Calculated properties

compound & space group & case & method & remark & result \\
\hline
cubic Co$_7$In & Fm$\bar{3}$m, no. 225 & - & MACE-MPA-0 (machine-learned potential) & without LO-TO splitting & top optical phonon 296 cm⁻¹ \\
hexagonal Zr$_4$NiGaN$_2$ & P$\bar{6}$m2, no. 187 & - & r²SCAN & - & volume 15.5 Å³ per atom \\
orthorhombic ThSeF$_2$ & Pmmn, no. 59 & - & GGA-PBEsol & - & volume 16.9 Å³ per atom \\
monoclinic TaMo$_2$S$_3$Se$_3$ & Cm, no. 8 & +0.5% biaxial strain in the (001) plane & r²SCAN+D3(BJ) & - & lattice constant a 12.68 Å; lattice constant b 3.318 Å; lattice constant c 9.797 Å; density 6.602 g/cm³; mean distance to the nearest neighbour 2.461 Å; shortest distance from Ta to its first shell of neighbours 2.433 Å \\
cubic SiCl$_4$ & I$\bar{4}$3m, no. 217 & at 2 GPa & r²SCAN+D3(BJ) & - & hole mass (harmonic mean over directions) 1.494 m_e \\
Ba2LaRuO6 & R-3 & +1.6% uniaxial strain along [1-100] & PBEsol+DMFT & - & largest lasting moment of a d shell in the paramagnet 2.388 μB; largest instantaneous moment of a d shell 2.699 μB \\
Al5N3PAs & Imm2 & - & PET-OMat-S (machine-learned potential) & - & volume 14.3 Å³ per atom \\
trigonal MgHg$_2$F$_6$ & P$\bar{3}$1m, no. 162 & - & RPA@r²SCAN & doubtful: it includes the strain energy of another functional's geometry & energy of formation -2.17 eV per atom \\